Calculated properties

| Formula | Space group | Theory | ρ [g/cm3] | Cohesive energy (E_coh) [eV atom⁻¹] | DOS at the Fermi level [per eV per atom] |
|---|---|---|---|---|---|
| Fe2CoIr | #225 | r2SCAN meta-GGA | 11.86 | 5.48 | 0.63 |